Calculated properties

Ge-O bond breaking by HF2⁻(aq) in GeO2 modeled as a Ge(OH)3-OGe(OH)3 cluster (associative pathway, 4 additional explicit waters, etchant concentration 1 mol/L) was studied in r2SCAN-D4/SMD//B3LYP-D4 (remark: this method missed its lab check; the change with temperature is unreliable), where its log10 of the Eyring rate per bond in s⁻¹ (80 °C, 1 mol/L of etchant) equals 9.9.

Within PBE0-D3(BJ)/SMD//B3LYP-D4, wet-etch cleavage of the Si–Sb linkage in SiF3–SbH2 by OH⁻ in aqueous solution, a cluster model for antimony-doped silicon (associative pathway, 3 additional explicit waters, etchant concentration 1 mol/L) (remark: this method missed its lab check; the change with temperature is unreliable) is found to have a log10 of the Eyring rate per bond in s⁻¹ (80 °C, 1 mol/L of etchant) of 6.1.

Within DLPNO-CCSD(T)/CBS//B3LYP-D4 plus ωB97M-V/SMD solvation, the aqueous cleavage of the Si-H bond of Si(SiH3)3-H (a cluster model of silicon) by HF (1 further explicit water, etchant at 1 mol/L, direct path with no adduct) (remark: this method missed its lab check; the change with temperature is unreliable) is found to have a log10 of the Eyring rate per bond in s⁻¹ (80 °C, 1 mol/L of etchant) of -13.2.

the aqueous cleavage of the Si-Si bond of Si(OH)F-Si on an edge of a ten-atom cage cut from silicon and capped with H, as on a (100) face (a cluster model of silicon) by NH2O⁻ (3 further explicit waters, etchant at 1 mol/L, associative path) was studied in r2SCAN-D4/SMD//B3LYP-D4 (remark: this method missed its lab check; the change with temperature is unreliable), where its log10 of the Eyring rate per bond in s⁻¹ (80 °C, 1 mol/L of etchant) equals 9.5.